{"compound": "Fr₂SbAs₂", "space_group": "C2/m", "method": "MN12-SX", "theoretical E_gap [eV]": 0.7}
{"compound": "intermetallic MgTaRu₂", "space_group": "Fm-3m", "system": "Hf(Ta) center, 25% Hf substitution", "method": "DFT-PBEsol", "remark": "doubtful: differences from other cells or methods may come from unequal k-meshes, smearings or other settings", "density of states within about 0.4 eV of the Fermi energy [states/eV per atom]": 0.794}
{"compound": "Ti2SnO6", "space_group": "P-31m", "method": "DFT-PBEsol", "theoretical minimum direct energy gap [eV]": 2.389}
{"compound": "CeSbTe(001) surface", "space_group": "P4/nmm", "system": "d_slab = 9.0 Å", "method": "DFT-PBEsol", "total magnetic moment per atom [μB/atom]": 0.2}
{"compound": "strontium copper nickel phosphide SrCuNiP₂", "space_group": "I-4m2", "system": "Zn(Ni) center, substitution level 1/5", "method": "MACE-MPA-0 (machine-learned potential)", "energy of substitution [eV]": 0.6}
{"compound": "BaRh2Zn", "space_group": "R3m", "system": "(11-20) surface, 6.6 Å film", "method": "rev-vdW-DF2", "density of states within about 0.2 eV of the Fermi energy [states/eV per atom]": 1.093}
{"compound": "Ta₂NbW₅Ge₂Si₁₄", "space_group": "Amm2", "system": "closely spaced impurity pair", "method": "DFT (r2SCAN)", "density of states within about 0.4 eV of the Fermi energy [states/eV per atom]": 0.221, "pair binding energy (negative = bound) [eV]": 0.026}
{"compound": "intermetallic Pu₂Pt(010) surface", "space_group": "Pnma", "system": "d_slab = 8.2 Å", "method": "DFT (r2SCAN)", "density of states within about 0.2 eV of the Fermi energy [states/eV per atom]": 1.906, "spin polarization near EF [%]": 67.69, "maximum local spin moment [Bohr magnetons]": 5.577}
{"compound": "Cs₃K₂NaP₃H₃", "space_group": "R3", "method": "DFT (r2SCAN)", "remark": "doubtful", "reciprocal of the direction-averaged inverse hole effective mass [mₑ]": 1.890}
{"compound": "rhodium nickel silicide RhNiSi₄", "space_group": "R-3m", "system": "(11-20)-oriented surface, d_slab = 5.8 Å", "method": "DFT (r2SCAN)", "density of states within about 0.2 eV of the Fermi energy [states/eV per atom]": 0.463}
{"compound": "WIr3Co2", "system": "(110) film, about 8 Å thick (on the ordered crystal's own axes), with Ru for the outermost Co", "method": "PBEsol+DMFT", "theoretical E_gap [eV]": 0.0}
{"compound": "intermetallic Sr₄Mg₃Ag", "space_group": "P4/mmm", "method": "PET-OMAD-S (machine-learned potential)", "Hill shear modulus [GPa]": 14.41, "Young's modulus (Voigt–Reuss–Hill average) [GPa]": 35.53, "C11 [GPa]": 35.40, "C12 [GPa]": 16.87, "C13 [GPa]": 15.56, "C33 [GPa]": 33.06}